tetragonal AsHoO₄ (I4₁/amd, No. 141) was studied in DFT-HSE06, where its theoretical density equals 6.51 g/cm3 and its energy above the convex hull of competing phases equals -296 meV/atom. Within DFT-r2SCAN, AlCZr₂ MAX phase is found to have a theoretical density of 5.29 g/cm3, an energy above the convex hull of competing phases of 47 meV/atom, a cohesive energy per atom of 6.39 eV/atom and a DOS at the Fermi level of 0.29 per eV per atom. Experimentally, it has a density of 5.3 g/cm³ (theoretical density from lattice parameters). Within r2SCAN+rVV10, Bi4O4Se3 (Cm) is found to have a theoretical density of 8.81 g/cm3, an energy above the convex hull of competing phases of 55 meV/atom and a cohesive energy per atom of 3.66 eV/atom. monoclinic Al₂Cu₄Mg₃ (C2/m, No. 12) was studied in DFT-r2SCAN, where its theoretical density equals 4.71 g/cm3, its energy above the convex hull of competing phases equals -3 meV/atom, its cohesive energy per atom equals 3.33 eV/atom and its DOS at the Fermi level equals 0.25 per eV per atom. Within r2SCAN+U, tetragonal Cu₂O₆SrY₂ (I4/mmm, No. 139) is found to have a theoretical density of 5.94 g/cm3 and an energy above the convex hull of competing phases of 126 meV/atom. trigonal GeSb₄Se₄ (P3̄m1, No. 164) was studied in r2SCAN+rVV10, where its theoretical density equals 5.94 g/cm3, its energy above the convex hull of competing phases equals 36 meV/atom, its cohesive energy per atom equals 3.07 eV/atom and its DOS at the Fermi level equals 0.01 per eV per atom. Tl2Se3 (C2/c) was studied in DFT-r2SCAN, where its theoretical density equals 7.43 g/cm3, its energy above the convex hull of competing phases equals 39 meV/atom and its cohesive energy per atom equals 2.61 eV/atom. triclinic CuIn₃Se₅ (P1, No. 1) was studied in r2SCAN+rVV10, where its theoretical density equals 5.55 g/cm3, its energy above the convex hull of competing phases equals 4 meV/atom and its cohesive energy per atom equals 3.45 eV/atom.